r2SCAN+rVV10//rev-vdW-DF2 predicts that the reaction CH3C(O)O* → CH2C(O)O* + H* on Mo(321) (remark: the same calculation in rev-vdW-DF2 missed its lab check) has an activation barrier relative to the adsorbed reactant of 0.82 eV.